{"formula": "CaO", "sg": "Fm-3m", "case": "in shear on (001) along [110], other stresses relaxed", "xc": "RPBE", "remark": "the same calculation in r2SCAN missed its lab check", "ideal shear strength (first maximum of the true stress) [GPa]": 12.1}
{"formula": "hexagonal rhenium", "sg": "P63/mmc", "case": "fully relaxed (0001)[1-100] shear deformation", "xc": "r²SCAN", "remark": "this method missed its lab check; in r2SCAN the structure is unstable, or nearly so, even before it's strained; earlier instabilities weren't tested", "ideal shear strength (first maximum of the true stress) [GPa]": 10.5, "normalized ideal shear strength τ_max/G": 0.063}
{"formula": "cubic indium arsenide", "sg": "F-43m", "case": "fully relaxed (001)[100] shear deformation", "xc": "GGA-PBEsol", "remark": "the same calculation in r2SCAN missed its lab check", "ideal shear strength (first maximum of the true stress) [GPa]": 7.17}
{"formula": "rhombohedral gallium oxide", "sg": "R-3c", "case": "α-Al2O3 structure type, shear plane (0001), shear direction [1-100], other σij = 0", "xc": "r²SCAN", "remark": "this method missed its lab check", "ideal shear strength (first maximum of the true stress) [GPa]": 9.74, "normalized ideal shear strength τ_max/G": 0.113}
{"formula": "hexagonal tungsten carbide", "sg": "P-6m2", "case": "WC-type, (0001)[1-100] shear under constant 2 GPa hydrostatic tension, other stress components relaxed, stress and strain relative to the hydrostatic state", "xc": "RPBE", "remark": "not checked against measurements", "ideal shear strength (first maximum of the true stress) [GPa]": 32.3, "engineering shear strain γm corresponding to the stress maximum [%]": 15.3}
{"formula": "WSe2", "sg": "P63/mmc", "case": "2H polytype, in shear on (0001) along [2-1-10], other stresses relaxed", "xc": "r2SCAN+rVV10", "remark": "this method missed its lab check", "ideal shear strength (first maximum of the true stress) [GPa]": 0.68, "normalized ideal shear strength τ_max/G": 0.043}
{"formula": "cubic zirconium nitride", "sg": "Fm-3m", "case": "(110)[1-10] shear at a constant hydrostatic pressure of 8 GPa, other stress components relaxed, stress and strain relative to the hydrostatic state", "xc": "r²SCAN", "remark": "not checked against measurements; in r2SCAN an instability sets in before the peak", "ideal shear strength (first maximum of the true stress) [GPa]": 31.6, "engineering shear strain γm corresponding to the stress maximum [%]": 21}
{"formula": "IrO2", "sg": "P42/mnm", "case": "rutile-type structure, in shear on (010) along [001], other stresses relaxed", "xc": "RPBE", "remark": "the same calculation in r2SCAN missed its lab check; another distortion may set in much earlier", "ideal shear strength (first maximum of the true stress) [GPa]": 31.6}
{"formula": "cubic rhodium", "sg": "Fm-3m", "case": "fully relaxed (001)[110] shear deformation", "xc": "r²SCAN", "remark": "this method missed its lab check; in r2SCAN an instability sets in before the peak", "ideal shear strength (first maximum of the true stress) [GPa]": 23.5, "normalized ideal shear strength τ_max/G": 0.118}
{"formula": "rhombohedral antimony telluride", "sg": "R-3m", "case": "tetradymite structure, sheared along [1-100] on (0001), remaining stresses zero", "xc": "rev-vdW-DF2", "remark": "the same calculation in r2SCAN+rVV10 missed its lab check", "ideal shear strength (first maximum of the true stress) [GPa]": 0.62}
{"formula": "cubic platinum dialuminide", "sg": "Fm-3m", "case": "fluorite type, confining pressure 8 GPa, shear on (001) toward [110], other stresses free to relax, stress and strain taken from the pressurized cell", "xc": "GGA-PBEsol", "remark": "not checked against measurements; in r2SCAN an instability sets in before the peak", "ideal shear strength (first maximum of the true stress) [GPa]": 5.96, "engineering shear strain γm corresponding to the stress maximum [%]": 21}
{"formula": "PtCoO2", "sg": "R-3m", "case": "delafossite structure, in shear on (0001) along [01-10], other stresses relaxed", "xc": "RPBE", "remark": "the same calculation in r2SCAN missed its lab check", "ideal shear strength (first maximum of the true stress) [GPa]": 26.0}